formula, symmetry, system, theory, perpendicular strain ε⊥ along the (0001) normal [%]
Co2PBr, P-6m2, -0.5% equibiaxial strain in (0001), PBE, 0.359
TaNb4N5, P-6m2, +1.5% biaxial strain in the (0001) plane, PBEsol, -0.526
InFe3O6, R3, +2% equibiaxial strain in (0001), PBEsol, -2.046
MgZnHf2O6, R3, -0.8% biaxial strain in the (0001) plane, r2SCAN, 0.623
TiReS2Se2, P-6m2, -2.25% biaxial strain in the (0001) plane, PBE+D3(BJ), 0.940
Co2Ni3Si10, R-3m, +0.8% biaxial strain in the (0001) plane, PBEsol, -0.531
Ti5Si3C, P63/mcm, +0.5% equibiaxial strain in (0001), PBEsol, -0.265
ZrCo6Ge6, P6/mmm, +2% equibiaxial strain in (0001), PBE, -1.061
GaAlO3, R3c, +0.8% biaxial strain in the (0001) plane, PBE, -0.458
ordered Ba0.25Sr0.75F2, R-3m, +0.5% equibiaxial strain in (0001), PBEsol, -0.447
calcite-type CdCO3, -, +1.5% equibiaxial strain in (0001), PBEsol, -2.281
ordered In0.5Al0.5N, R-3m, -0.5% equibiaxial strain in (0001), PBEsol, 0.202
ordered Ga0.125Al0.875N, P3m1, -1.5% equibiaxial strain in (0001), PBE, 0.773
CdZnO2, P3m1, +0.75% biaxial strain in the (0001) plane, PBEsol, -0.763
AlN, -, -2.4% equibiaxial strain in (0001), LDA, 1.415
W2NbCrN4, P3m1, -2% equibiaxial strain in (0001), r2SCAN, 1.031